hafnium tantalum carbide Hf$_{2}$Ta$_{3}$C$_{5}$ in C2/m, no. 12, neutral Ta vacancy (V$_\text{Ta}$) (site 2 of 2), 30-atom cell, from the pure elements by PET-MAD-S 1.6 (machine-learned potential) => energy of formation 5.4 eV
9R Li, neutral vacancy (V$_\text{Li}$) (site 1 of 2), 48-atom cell, from the pure elements by rSCAN (remark: doubtful: it includes the strain energy of another functional's geometry) => energy of formation 0.6 eV
gallium aluminum nitride Ga$_{5}$AlN$_{6}$ in P31m, no. 157, neutral Al self-interstitial (Al$_\text{i}$), 36-atom cell, from the pure elements by PBE+D3(BJ) (remark: doubtful: it includes the strain energy of another functional's geometry) => energy of formation 6.8 eV
FeB-type TiSi in Pnma, no. 62, neutral Si self-interstitial (Si$_\text{i}$), 32-atom cell, Ti-rich by LDA (remark: doubtful: it includes the strain energy of another functional's geometry) => energy of formation 4.7 eV
magnesium zinc oxide MgZnO$_{2}$ in R3m, no. 160, neutral O vacancy (V$_\text{O}$) (next to 3 Mg and 1 Zn), 28-atom cell, from the pure elements by GGA-PBEsol => energy of formation 5.7 eV
InAlN2 in P3m1, neutral N vacancy (next to 3 Al and 1 In), 36-atom cell, from the pure elements by PET-OMat-S (machine-learned potential) => energy of formation 3.0 eV
SnGe$_{4}$STe$_{4}$ in Cm, no. 8, neutral Ge vacancy (V$_\text{Ge}$) (site 2 of 4), 30-atom cell, from the pure elements by rVV10 => energy of formation 1.1 eV
WMo3Se5Te3 in P3m1, neutral H interstitial, 36-atom cell, from the pure elements by rev-vdW-DF2 => energy of formation 0.8 eV
indium aluminum nitride InAl$_{3}$N$_{4}$ in P3m1, no. 156, neutral N vacancy (V$_\text{N}$) (site 1 of 8), 48-atom cell, from the pure elements by GGA-PBEsol => energy of formation 4.6 eV
Si$_{2}$CGe in P3m1, no. 156, neutral Si vacancy (V$_\text{Si}$) (site 3 of 6), 36-atom cell, from the pure elements by AM05 (remark: doubtful: it includes the strain energy of another functional's geometry) => energy of formation -2.0 eV
Si$_{4}$Ge$_{3}$Sn in Pmm2, no. 25, neutral Si vacancy (V$_\text{Si}$) (site 1 of 4), 32-atom cell, from the pure elements by PET-MAD-S 1.6 (machine-learned potential) => energy of formation 3.7 eV
SnSi$_{5}$C$_{4}$Ge$_{2}$ in P3m1, no. 156, neutral Si-on-Ge antisite defect (Si$_\text{Ge}$) (3-fold site), 48-atom cell, from the pure elements by GGA-PBE => energy of formation -0.3 eV